First-principles data

Task: estimate the DFT (r2SCAN) result for tetragonal ThCs₂BrI₅ [I4mm].
Answer: cell parameter a 8.604 Å and c lattice constant 11.84 Å